formula  method  remark  result
a single In adatom at a B step (with a triangular microfacet) of Pt(111)  RPBE  -  step attachment energy at the ascending step edge, relative to the terrace (negative if bound to the step) -0.369 eV
Rh(CH2CHCH2)3 + Zn(C2H5)2 → Rh(CH2CHCH2)2(C2H5) + Zn(CH2CHCH2)(C2H5) (gas-phase ligand exchange)  PBE0-D3(BJ)//ωB97X-D3(BJ)  not checked against measurements; the saddle lies below the separated products; part of the path wasn't followed, so the barrier may be higher; a lower saddle may exist  singlet TS enthalpy relative to isolated reactants (T = 298 K) 33.2 kJ mol⁻¹